Crystal & Space group & Case & Method & Remark & Result \\
\hline
Fe$_2$In & Cmmm, orthorhombic & - & DFT (PBEsol) & not the ground state & density of states within about 0.4 eV of the Fermi level 0.881 states/eV per atom; largest spin moment on one atom 2.234 μB \\
TaNbN$_2$ & P321, trigonal & -1.5% strain applied along the [1-100] axis & DFT (PBE) & - & density of states within about 0.4 eV of the Fermi level 0.116 states/eV per atom \\
TaNbW$_2$S$_8$ & Pmm2, orthorhombic & +1.5% equibiaxial strain in (010) & DFT-LDA & - & density of states within about 0.4 eV of the Fermi level 0.413 states/eV per atom \\
Mn3S4 & Fd-3m & - & DFT (PBEsol) & not the ground state & density of states within about 0.4 eV of the Fermi level 0.850 states/eV per atom; spin polarisation near the Fermi level -6.94 %; largest spin moment on one atom 3.838 μB \\